Computed values

[HSE06] ScIn2AlN4 (space group Amm2), Hf substituting for Sc, 1 in 4: theoretical max. energy gap near EF = 2.093 eV, theoretical energy gap between occupied and unoccupied states = 0.000 eV
[LDA] Sc5BiSe4 (space group Immm), neutral Sc vacancy (site 2 of 3), 30-atom cell, from the pure elements (remark: doubtful: it includes the strain energy of another functional's geometry): E_form = 1.35 eV
[HSE12s] trigonal Cu₂F₈Ti (space group P3̄m1, No. 164): magnetic moment = 0.18 μ_B/atom
[rev-vdW-DF2] SnWMoS6 (space group Cm) (remark: doubtful: the gap is so narrow that the bands may be inverted): conduction-band effective mass = 0.90 m0
[OFR2] orthorhombic AlHf₃N (space group Cmcm, No. 63), substitutional W impurity at the Hf site (W_Hf) (15-fold site), site fraction 1/18: average DOS within approximately ±0.4 eV of the Fermi level = 0.464 states/eV per atom
[optPBE-vdW] tetragonal PbPt₅Si (space group P4/mmm, No. 123), substitutional Al impurity at the Si site (Al_Si), site fraction 1/4: average DOS within approximately ±0.4 eV of the Fermi level = 0.332 states/eV per atom
[PET-OMat-S (machine-learned potential)] BaMgAsF (space group P4/nmm), P substituting for As, 1 in 8: energy of substitution = 0.02 eV
[PBEsol] GdNbO4 (space group I41/a), (101) surface, 9.4 Å film: E_vac − E_VBM = 5.41 eV
[LDA] (1 0 0)-oriented orthorhombic Pb₃S₂Se surface (space group Immm, No. 71), t_film = 4.2 Å: electron affinity (EA) = 3.46 eV
[HSE06+D3] rhombohedral Al₂MgSe₄ (space group R3̄m, No. 166), 2D sheet, 2 layers thick: E_vac − E_VBM = 5.50 eV
[r2SCAN] rhombohedral CoFe₄Ge₂ (space group R3̄m, No. 166), neutral vacant Ge site (Va_Ge), 28 atoms per supercell (remark: doubtful): net spin magnetisation per cell = 45.82 Bohr magnetons
[r2SCAN+rVV10] Cd4FeOSe4 (space group I-4), (100) surface, 18.1 Å film: magnetic moment = 0.40 μ_B/atom